Computed values

## Rh(111) (clean surface), O atom (in C5H7O2; bonded to C, and to 2 Rh of the surface) of the adsorbed product of the step Cu(acac)2 → Cu(acac)* + acac*, θ = 1.01 nm⁻²
RPBE ΔSCF on r2SCAN+rVV10 geometries results
remark: not checked against measurements; the product may have lower forms
XPS chemical shift of O 1s vs. O bonded to 2 H in H$_2$O(g) (adsorbate-free surface work function added): -4.45 eV